DFT results

Crystal  Space group  System  Method  Remark  Result  experiment
orthorhombic InTi3  Imm2, orthorhombic  -  GGA-PBEsol  -  cell volume per atom 17.6 Å3/atom  -
trigonal ordered Sc0.5In0.5N(11-20) slab  P3m1, trigonal  7.1 Å slab  GGA-PBEsol  -  E_vac − E_VBM 4.65 eV  -
CoCl2  P-3m1  -  rev-vdW-DF2  -  largest local magnetic moment (spin contribution) 2.481 Bohr magnetons  CoCl2 (rhombohedral, R-3m): ordered moment = 3.1 μB (for Co, neutron diffraction)
trigonal WTiN(11-20) slab  P3m1, trigonal  7.5 Å slab  revPBE  doubtful: it includes the strain energy of another functional's geometry  surface formation energy 2.53 J/m2  -
trigonal Tl9ScYLa  P3m1, trigonal  -  LDA  doubtful: it includes the strain energy of another functional's geometry  ΔEf -0.32 eV per atom  -
Al3GaAs4  P-43m  -  MACE-MPA-0 (machine-learned potential)  -  transverse elastic wave velocity in the polycrystal 2.951 km s⁻¹; ΘD (elastic) 343.1 K  -
monoclinic ZnS  Cm, monoclinic  Cl_{S} defect (site 4 of 5), substituted fraction x = 1/15  vdW-DF-cx  doubtful: it includes the strain energy of another functional's geometry  substitution energy 1.80 eV  -
trigonal Ge7C  P-3m1, trigonal  -  PET-OMat-S (machine-learned potential)  -  shear modulus (VRH average) 43.07 GPa; VRH Young's modulus 106.1 GPa; elastic stiffness c11 120.8 GPa; elastic stiffness c12 45.12 GPa; elastic stiffness c13 25.07 GPa; elastic stiffness c33 163.0 GPa  -
B3 AlSb(110) slab  -  19.8 Å slab  HSE06@PBE  -  E_vac − E_VBM 5.13 eV  ionisation energy = 5.22 eV (single crystal, (110) face, 2e+17 carriers per cm³, 300 K, p-type, photoemission threshold)
TaVN  P4/nmm  (100) surface, 4.6 Å film  r²SCAN  -  electron work function 3.91 eV  -
cubic ordered Ba0.25Ca0.75TiO3  Im-3m, cubic  -  GGA-PBE  -  effective mass of electrons 0.57 m_e  -
rhombohedral ordered In0.4Ga0.4Al0.2As  R3m, rhombohedral  neutral As_{Ga} defect (site 2 of 2), 40-atom simulation cell, with respect to the elemental phases  r²SCAN+D3(BJ)  doubtful: it includes the strain energy of another functional's geometry  ΔEf 2.16 eV  -